Calculated properties

fully quasi-harmonic phonons in HSE06 (with r²SCAN's k-mesh correction) predicts that Na₇BiMg₂HgTeO₁₂ (P2) has a HSE06 fully quasi-harmonic mean linear CTE at 300 K of 18.0 ppm/K. r²SCAN+rVV10 gives ordered In₀.₂₅Al₀.₇₅As (Pmn2₁) a compression modulus of 73 GPa.